First-principles data

Task: estimate the DFT-PBEsol result for Bi4Se4I3Br (Pm) (remark: doubtful: the cell and its end members may not have kept one structure).
Answer: BiSeI–BiSeBr mixing energy (Pnma endmembers as reference) 2.274 meV per atom

Q: What does DFT-PBEsol give for Bi₄Br₃ISe₄ (Pm) (remark: doubtful: the cell and its end members may not have kept one structure)?
A: The BiSeI–BiSeBr mixing energy (Pnma endmembers as reference) is 2.628 meV per atom.